formula  symmetry  functional  cell volume per atom [Å3/atom]
Ba2Ag7In12  P-6  DFT (r2SCAN)  25
MnNi6Rh5  Immm  DFT (r2SCAN)  12